First-principles data

## cadmium beryllium telluride CdBeTe2 (space group I-42d, No. 122), Cd on the Te site (CdTe)
r2SCAN+rVV10 with HSE06 band edges results
unpaired electrons (charge +2): 0.00
unpaired electrons (charge +1): 1
unpaired electrons (charge 0): 0.00
unpaired electrons (charge -1): 1
unpaired electrons (charge -2): 0.00